Simulation summary

compound & method & remark & log10 of the site-normalized backward rate constant in s⁻¹ at unit coverages, 300 °C \\
\hline
cleavage of hydrogen from surface-bound (CH$_3$)$_3$CN, with CH$_3$C(CH$_2$)(CH$_3$)N and H both staying adsorbed, on tetragonal MoSi$_2$(112) terminated by silicon & harmonic transition-state theory on r²SCAN+rVV10//rev-vdW-DF2 & the same calculation in rev-vdW-DF2 missed its lab check on barriers; the surface itself rearranges & -6.5 \\
dissociation of Mo(NH$_3$)Br$_4$* into MoBr$_4$* and NH$_3$* on Mo/N-terminated β-Mo$_2$N(001) & harmonic transition-state theory on optB88-vdW//rev-vdW-DF2 & the same calculation in rev-vdW-DF2 missed its lab check on barriers; the program warned about an electronic state; no saddle was found on the path & 1.7 \\